HSE06 gives KScHfSnO₆ in Pm (remark: doubtful: it includes the strain energy of another functional's geometry) an energy of mixing from KScSn2O6 and KScHf2O6 in the Pmm2 structure of -2.784 meV/atom.